{"formula": "C6H2Al2Cl2O4", "sg": "P-1", "xc": "BEEF-vdW", "remark": "doubtful: it includes the strain energy of another functional's geometry", "formation enthalpy [eV/atom]": -0.9}